| Crystal | System | Theory | Remark | Result |
|---|---|---|---|---|
| zinc-blende AlAs | Mg substitutional on Al (Mg_Al), charge state -1 | r2SCAN | - | Mg–As interatomic distance (4 closest As neighbours) 2.55 Å; k_stretch(Mg–As) for the 4 nearest As atoms 4.7 eV/Å² |
| InGaZnO4 (amorphous) | O atom (neighbours Ga at 1.85 Å (which has 4 O), Ga at 1.89 Å (4 O), Zn at 1.93 Å (4 O); 3.27 Å from the defect) at an O vacancy (charge +2; the missing O was bonded to 2 In and 1 Zn; nearest metals In at 2.2 Å, Ga at 2.4 Å, Zn at 2.7 Å, Ga at 3.0 Å and In at 3.0 Å) | LAK with a full core hole on r²SCAN geometries | such values missed their lab check; a learned potential made the glass | change in oxygen K-edge X-ray absorption onset energy from that of the same atom without the defect -0.08 eV; defect-induced shift of the same atom's O K-edge absorption centroid 0.13 eV |
| pristine TiN(100) | reaction Ru(dmbd)(CO)3 → Ru(CO)3* + dmbd* (Ru(dmbd)(CO)3 = tricarbonyl(2,3-dimethylbutadiene)ruthenium) at a full inhibitor layer of aniline (bound by aniline → C6H6N* + ½ H2; 4.5 per nm²), A = 1.78 nm² per cell | r²SCAN+rVV10 | not checked against measurements; from a constrained structure, not a true saddle; its electronic state is in doubt; the inhibitors move aside, over an unknown barrier | activation barrier from the adsorbed state 5.94 eV |
| (110)-oriented molybdenum with a clean surface | etch step HBr(g) → Br (on 3 Mo) + H (on 3 Mo) (HBr breaking its H-Br bond), surface area of 1.12 nm² per cell | r²SCAN+rVV10 | not checked against measurements; no saddle was found | activation energy from the initial state 0.00 eV |
| amorphous SiO2 with 4.1 OH per nm² | tricarbonyl(cycloheptatriene)molybdenum adsorbed on a full inhibitor layer of acetic acid (bound by AcOH + OH* → C2H3O2* + H2O; 3.4 per nm²), less one molecule per cell,, 1.45 nm² cell, gas at 10 Pa | transition-state theory on ωB97M-V//r²SCAN+rVV10 | not checked against measurements; one patch of a glass that a learned potential made; the slab has a lower form; with estimated vibrations | log10 θ_mol,eq (fractional, non-reactive) at 250 °C -6.9 |
| SiHCl⁻ formation by gas-phase elimination of atomic F from SiHFCl⁻ | - | ωB97M-V//ωB97X-D3(BJ) | not checked against measurements | dissociation energy at 0 K 6.09 eV |
| CH3NCNCH3/Si-terminated CoSi2(111) with an Cl precoverage of 5.4 nm⁻² | in-plane cell area 1.12 nm² | RPBE//rev-vdW-DF2 | the same calculation in rev-vdW-DF2 missed its lab check on clean surfaces; the surface itself rearranges; the layer has a lower arrangement that the search missed | adsorbate binding energy (negative = attractive) -2.02 eV; adsorption energy relative to that on the clean surface (positive = destabilized) -0.72 eV |
| slab model of the orthorhombic Pca21 Hf0.5Zr0.5O2 (001) surface (free-standing, 6 cation layers) | polar axis c, Hf and Zr in alternate planes, at +1.5% biaxial strain, with 1 × (OH⁻ added on the positive face and H⁺ added on the negative face) per 27 Å² cell | HSE06 on r²SCAN+rVV10 geometries | this method missed its lab check; sensitive to the arrangement of H; the k-mesh can miss a band edge | E_vac − E_VBM(bulk) at the positive polar surface 7.61 eV; IP (bulk VBM, P⁻ surface) 7.21 eV |